With PBEsol+DMFT, we obtain for monoclinic TaTiC (space group Cm) (using the TaVC cell parameters) a largest lasting moment of a d shell in the paramagnet of 0.110 μB, a largest instantaneous moment of a d shell of 1.564 μB and a mass enhancement of the quasiparticles of 1.081.

With PBEsol+DMFT, we obtain for hexagonal FeNi5 (space group P-62m) a largest lasting moment of a d shell in the paramagnet of 2.563 μB and a largest instantaneous moment of a d shell of 2.782 μB.

With PBEsol+DMFT, we obtain for rhombohedral Ba2Co2Zn (space group R-3m) a largest lasting moment of a d shell in the paramagnet of 0.546 μB, a largest instantaneous moment of a d shell of 1.435 μB and a mass enhancement of the quasiparticles of 1.894.

With PBEsol+DMFT, we obtain for cubic TiV4W (space group F-43m) a largest lasting moment of a d shell in the paramagnet of 0.207 μB, a largest instantaneous moment of a d shell of 1.873 μB and a mass enhancement of the quasiparticles of 1.183.

With PBEsol+DMFT, we obtain for tetragonal Ti5Cu3 (space group P-4m2) a largest lasting moment of a d shell in the paramagnet of 0.420 μB, a largest instantaneous moment of a d shell of 1.709 μB and a mass enhancement of the quasiparticles of 1.243.

With PBEsol+DMFT, we obtain for cubic Sc3NbO (space group Pm-3m) a largest lasting moment of a d shell in the paramagnet of 0.454 μB, a largest instantaneous moment of a d shell of 1.882 μB and a mass enhancement of the quasiparticles of 1.150.

With PBEsol+DMFT, we obtain for trigonal Ca2CoZnO2Se2 (space group P3m1) (remark: not the ground state) a largest lasting moment of a d shell in the paramagnet of 2.807 μB and a largest instantaneous moment of a d shell of 2.846 μB.

With PBEsol+DMFT, we obtain for cubic Co2FePb (space group Fm-3m) a largest lasting moment of a d shell in the paramagnet of 2.681 μB and a largest instantaneous moment of a d shell of 2.833 μB.

Calculations on monoclinic TiPt2Se5Te (space group Cm) (using the ZrPt2Se5Te cell parameters) with PBEsol+DMFT yield a largest lasting moment of a d shell in the paramagnet of 0.060 μB and a largest instantaneous moment of a d shell of 1.474 μB.

With PBEsol+DMFT, we obtain for Pt2Ni2CuRu3 (space group Fmmm) (+2% biaxial strain in the (001) plane, other dimensions held) a largest lasting moment of a d shell in the paramagnet of 0.455 μB, a largest instantaneous moment of a d shell of 1.639 μB and a mass enhancement of the quasiparticles of 1.412.

With PBEsol+DMFT, we obtain for TiRhP (space group P-62m) a largest lasting moment of a d shell in the paramagnet of 0.106 μB, a largest instantaneous moment of a d shell of 1.603 μB and a mass enhancement of the quasiparticles of 1.147.

Calculations on tetragonal CoPt8 (space group I4/mmm) with PBEsol+DMFT yield a largest lasting moment of a d shell in the paramagnet of 1.807 μB and a largest instantaneous moment of a d shell of 2.013 μB.

Calculations on MoCd4 (space group Im-3m) with PBEsol+DMFT yield a largest lasting moment of a d shell in the paramagnet of 2.256 μB and a largest instantaneous moment of a d shell of 2.675 μB.

Calculations on NiIr5 (space group P-6m2) (on the lattice of NiCu5) with PBEsol+DMFT yield a largest lasting moment of a d shell in the paramagnet of 0.099 μB, a largest instantaneous moment of a d shell of 0.999 μB and a mass enhancement of the quasiparticles of 1.102.

Calculations on tetragonal Pd4S (space group P-421c) with PBEsol+DMFT yield a largest lasting moment of a d shell in the paramagnet of 0.031 μB, a largest instantaneous moment of a d shell of 0.713 μB and a mass enhancement of the quasiparticles of 1.091.

With PBEsol+DMFT, we obtain for orthorhombic CsTlInNbTe4 (space group I222) a largest lasting moment of a d shell in the paramagnet of 0.047 μB and a largest instantaneous moment of a d shell of 1.732 μB.

Calculations on tetragonal MnZn3Te4 (space group P-42m) (biaxially strained by +1.6% in the (110) plane) with PBEsol+DMFT yield a largest lasting moment of a d shell in the paramagnet of 4.824 μB and a largest instantaneous moment of a d shell of 4.843 μB.

With PBEsol+DMFT, we obtain for rhombohedral MgNbN2 (space group R-3m) a largest lasting moment of a d shell in the paramagnet of 0.077 μB, a largest instantaneous moment of a d shell of 1.557 μB and a mass enhancement of the quasiparticles of 1.093.

Calculations on hexagonal Nb2ZnC (space group P63/mmc) (biaxially strained by -1% in the (10-10) plane) with PBEsol+DMFT yield a largest lasting moment of a d shell in the paramagnet of 0.071 μB, a largest instantaneous moment of a d shell of 1.705 μB and a mass enhancement of the quasiparticles of 1.091.

Calculations on Cr4N (space group Cmmm) (at 2.5 GPa) with PBEsol+DMFT yield a largest lasting moment of a d shell in the paramagnet of 0.494 μB, a largest instantaneous moment of a d shell of 2.111 μB and a mass enhancement of the quasiparticles of 1.505.

With PBEsol+DMFT, we obtain for monoclinic MoGeO2 (space group C2/m) a largest lasting moment of a d shell in the paramagnet of 0.117 μB, a largest instantaneous moment of a d shell of 1.633 μB and a mass enhancement of the quasiparticles of 1.123.

Calculations on monoclinic K3MgCuBiO6 (space group C2) with PBEsol+DMFT yield a largest lasting moment of a d shell in the paramagnet of 0.957 μB and a largest instantaneous moment of a d shell of 0.986 μB.

Calculations on orthorhombic VCrPt4 (space group Pmmm) (-3% strain applied along the [010] axis) with PBEsol+DMFT yield a largest lasting moment of a d shell in the paramagnet of 2.568 μB and a largest instantaneous moment of a d shell of 3.125 μB.

Calculations on B2 FeV (biaxially strained by -3% in the (001) plane) with PBEsol+DMFT yield a largest lasting moment of a d shell in the paramagnet of 0.793 μB, a largest instantaneous moment of a d shell of 1.903 μB and a mass enhancement of the quasiparticles of 1.919.

With PBEsol+DMFT, we obtain for tetragonal SrFePtP2 (space group I-4m2) a largest lasting moment of a d shell in the paramagnet of 0.665 μB, a largest instantaneous moment of a d shell of 1.849 μB and a mass enhancement of the quasiparticles of 1.488.

Calculations on tetragonal FePt3 (space group I4/mmm) with PBEsol+DMFT yield a largest lasting moment of a d shell in the paramagnet of 2.814 μB and a largest instantaneous moment of a d shell of 2.978 μB.

Calculations on orthorhombic AgTaNbMo3 (space group Cmm2) with PBEsol+DMFT yield a largest lasting moment of a d shell in the paramagnet of 0.161 μB, a largest instantaneous moment of a d shell of 1.793 μB and a mass enhancement of the quasiparticles of 1.105.

Calculations on Cu3Au-type MnNi3 (biaxially strained by +0.8% in the (001) plane) with PBEsol+DMFT yield a largest lasting moment of a d shell in the paramagnet of 3.453 μB and a largest instantaneous moment of a d shell of 3.631 μB.

Calculations on 3R-NbSe2 (space group R3m) with PBEsol+DMFT yield a largest lasting moment of a d shell in the paramagnet of 0.289 μB, a largest instantaneous moment of a d shell of 1.710 μB and a mass enhancement of the quasiparticles of 1.205.

Calculations on cubic ZnCo2Ga (space group Fm-3m) with PBEsol+DMFT yield a largest lasting moment of a d shell in the paramagnet of 0.162 μB, a largest instantaneous moment of a d shell of 1.363 μB and a mass enhancement of the quasiparticles of 1.513.

Calculations on monoclinic Mg4TaNbN6 (space group Cm) with PBEsol+DMFT yield a largest lasting moment of a d shell in the paramagnet of 0.000 μB and a largest instantaneous moment of a d shell of 1.548 μB.

With PBEsol+DMFT, we obtain for Ti2GaN (space group R-3m) (at 20 GPa) a largest lasting moment of a d shell in the paramagnet of 0.063 μB, a largest instantaneous moment of a d shell of 1.546 μB and a mass enhancement of the quasiparticles of 1.160.